When a Ga atom (with a share of the trapped electrons; neighbours O at 1.88, 1.96 and 2.02 Å; nearest metal Ga at 2.51 Å; 1.89 Å from the defect) at an O vacancy (charge 0; the missing O was bonded to 3 Ga; nearest metals Ga at 1.2 Å, Ga at 1.9 Å, Ga at 2.5 Å, Ga at 3.3 Å and Ga at 3.4 Å) in amorphous Ga<sub>2</sub>O<sub>3</sub> is calculated with r2SCAN ΔSCF (remark: not checked against measurements; a learned potential made the glass; includes a lasting rearrangement of the glass), the Ga 2p core-level shift (CLS) from the mean Ga binding energy in the pristine film is 0.14 eV.
When a Ga atom (neighbours O at 1.81, 1.85, 1.86 and 1.87 Å; nearest metal Zn at 2.99 Å; 2.36 Å from the defect) at interstitial H (charge +1; as a hydroxyl; nearest metals Ga at 2.4 Å, Zn at 2.4 Å, In at 3.1 Å, Ga at 3.3 Å and Ga at 3.3 Å) in underdense amorphous InGaZnO<sub>4</sub> of density 5.24 g/cm³ is calculated with r2SCAN ΔSCF (remark: not checked against measurements; a learned potential made the glass; without the cell's charged background, about 0.2 eV higher per unit of positive charge), the Ga 2p core-level shift (CLS) from the mean Ga binding energy in the pristine film is -0.03 eV.